First-principles data

Within DFT (r2SCAN), Zr2PtPdAl2 (P-6m2) is found to have a bulk modulus of 142 GPa. Within DFT (r2SCAN), Au10InSn (C2/m) (remark: without LO-TO splitting) is found to have a highest zone-center phonon of 141 cm⁻¹. tetragonal Ba3BN3 (#123) was studied in DFT-PBEsol (remark: without LO-TO splitting), where its highest zone-center phonon equals 1641 cm⁻¹. Within HSEsol, tetragonal Y3Zn2Ga (#123) is found to have a calculated band gap of 0.00 eV. Within DD-PBE0, cubic K2YO6I (#225) ((001) in-plane biaxial strain of +1%) is found to have a calculated smallest direct gap of 5.524 eV. Within DFT (r2SCAN), tetragonal MgNi2Al (#123) (fixed MgPt2Al cell) is found to have a resistivity times mean free path, ρλ (in the basal plane) of 9.750 10⁻¹⁶ Ω m² and a resistivity times mean free path, ρλ (along c) of 11.23 10⁻¹⁶ Ω m². Within PET-OMat-S+D3(BJ) (machine-learned potential), monoclinic MgB2SeS3 (#8) ((100) in-plane biaxial strain of +2.25%) is found to have a volume of 17.8 Å³ per atom. Sr2Zn4GaSnGe2 (Amm2) was studied in DFT-PBEsol (remark: without LO-TO splitting), where its highest zone-center phonon equals 243 cm⁻¹. orthorhombic Ga3AlNAs3 (#38) was studied in r2SCAN+SOC (remark: doubtful: it includes the strain energy of another functional's geometry), where its formation energy equals -0.29 eV per atom. Within DFT (r2SCAN), cubic Cs2SnH6 (#225) is found to have an electron effective mass of 0.42 electron masses. Within TPSS, tetragonal VPd5Zn (#123) is found to have a formation energy of -0.22 eV per atom. TaTiSi4 (Amm2) (on the lattice of ZrTiSi4) was studied in DFT (r2SCAN), where its electron-phonon coupling constant λ equals 0.729 and its electrons' mean free path at 300 K equals 3.398 nm. SrNiSeO6 (P312) (at 2 GPa) was studied in DFT-PBEsol (remark: without LO-TO splitting), where its highest zone-center phonon equals 708 cm⁻¹. ZrWSi (P-62m) was studied in r2SCAN+D3(BJ)-ATM+SOC, where its density of states within about 0.2 eV of the Fermi level equals 0.855 states/eV per atom. Within MACE-MPA-0 (machine-learned potential), hexagonal Zr3N2S (#194) is found to have a bulk modulus of 204 GPa. Zr2Ge (I4/mcm) was studied in optB86b-vdW, where its calculated band gap equals 0.00 eV. Within DFT-PBEsol, trigonal Cs6OTeS (#156) is found to have an electron effective mass of 0.32 electron masses. Within DFT (r2SCAN), tetragonal BeCdPb2P4 (#82) (fixed BeCdSn2P4 cell) is found to have a mean distance to the nearest neighbour of 2.306 Å and a mean distance from the Pb site to its 4 nearest neighbours of 2.587 Å. Within BEEF-vdW, tetragonal HfSn2 (#139) (remark: doubtful: it includes the strain energy of another functional's geometry) is found to have a formation energy of -0.10 eV per atom. trigonal WSn2S2Se4 (#156) was studied in r2SCAN+rVV10, where its elastic constant C33 equals 34.01 GPa, its elastic constant C44 equals 10.31 GPa and its Poisson's ratio (Hill average) equals 0.242. Within r2SCAN+SOC, tetragonal Nb6VZn (#139) is found to have a density of states within about 0.2 eV of the Fermi level of 1.181 states/eV per atom. HfPtSi (P-62m) was studied in DFT (LDA), where its formation energy equals -1.10 eV per atom. cubic Cs2NaInH6 (#225) (pressure: 4.5 GPa) was studied in DFT (r2SCAN), where its lowest optical phonon at the zone centre (negative if imaginary) equals 90.99 cm⁻¹, its mean electronic relative permittivity equals 3.870, its long-wavelength refractive index (mean over directions) equals 1.967 and its birefringence (extraordinary less ordinary index) equals 0.000. Within GAM, monoclinic ordered Ta0.5Nb0.5As2 (#8) (-3% uniaxial deformation along [001]) is found to have a lowest optical phonon at the zone centre (negative if imaginary) of 116.6 cm⁻¹. Within r2SCAN+SOC, rhombohedral Hf2GaC (#166) ([11-20] axis strained by +1.5%, remaining dimensions unchanged) is found to have a density of states within about 0.2 eV of the Fermi level of 0.266 states/eV per atom and a mean Fermi velocity of 6.637 10⁵ m/s. Within DFT (r2SCAN), monoclinic CrCuTe4 (#10) (fixed CrAuTe4 cell) is found to have a mean distance to the nearest neighbour of 2.683 Å and a mean distance from the Cu site to its 4 nearest neighbours of 2.592 Å. trigonal Ni2Ga2Pb (#164) was studied in PET-OMat-S (machine-learned potential), where its volume equals 16.7 Å³ per atom. Within DFT (LDA), orthorhombic NiAu2Zn (#47) (remark: doubtful: it includes the strain energy of another functional's geometry) is found to have a formation energy of -0.08 eV per atom. Within PET-MAD-S 1.6 (machine-learned potential), tetragonal NbRuIr2 (#123) is found to have a bulk modulus of 264 GPa. tetragonal Y2ScInN4 (#123) ((001) in-plane biaxial strain of +3%) was studied in vdW-DF3-opt1, where its energy relative to the unstrained cell equals 24.27 meV/atom and its mean in-plane stress, positive in tension equals 9.228 GPa. monoclinic Cs3La2ScS6 (#8) was studied in DFT-PBEsol, where its shear modulus (Hill average) equals 20.78 GPa, its Young's modulus (Hill average) equals 53.42 GPa, its highest zone-centre vibration of the computed cell equals 257.4 cm⁻¹, its energy of mixing from CsScS2 and CsLaS2 in the R3m structure equals 20.12 meV/atom, its Poisson's ratio (Hill average) equals 0.285 and its longitudinal speed of sound in a polycrystal equals 4.003 km/s. Within hybrid DFT (HSE06), trigonal LaAlWO6 (#149) is found to have a calculated band gap of 4.60 eV.